Simulation summary

r²SCAN0 run on PtSnSi22O48 (space group C2/m) finished: density = 4.96 g/cm³
PBEsol run on MgSiTe₃ (space group P1̄) finished: bulk modulus = 32 GPa
r2SCAN run on intermetallic Sc₃Cu₄Au (space group P4/mmm), (111) face finished: work function = 3.67 eV
r²SCAN+rVV10 run on AgGaP2S6 (space group Pbca) finished: exfoliation energy = 16.7 meV/Å²